DFT results

crystal	system	method	remark	result
4H-SiC(0001̄) with each top C singly capped by H, 1.0 H per nm² of which are replaced by F	0.98 nm² cell	r2SCAN+rVV10	from a provisional projection; on the hexagonally stacked one of this polytype's two terraces	pre-modification mean ICOHP of the back bonds to Si that survive, at surface C that becomes bonded to 1 added F -7.27 eV; ⟨ICOHP⟩ of intact C–Si backbonds, after modification, surface C with 1 added F -7.16 eV
amorphous Si2N2O with 1.7 NH2, 3.4 OH and 3.4 NH per nm², after adsorbing 6.8 HF per nm²	1.18 nm² cell	r2SCAN+rVV10	a rebuilt layer, which a real surface needn't reach; from a provisional projection; one patch of a glass that a learned potential made; the starting surface has a lower form	pre-modification mean ICOHP of the back bonds to Si that survive, at surface N that becomes bonded to 1 added H -8.23 eV; ⟨ICOHP⟩ of intact N–Si backbonds, after modification, surface N with 1 added H -8.65 eV
β-Si₃N₄(101̄0) with 0.8 HBr/nm² adsorbed on the bare surface	1.32 nm² cell	r2SCAN+rVV10	a rebuilt layer, which a real surface needn't reach; from a provisional projection	pre-modification mean ICOHP of the back bonds to Si that survive, at surface N that becomes bonded to 1 added H -10.63 eV; ⟨ICOHP⟩ of intact N–Si backbonds, after modification, surface N with 1 added H -8.66 eV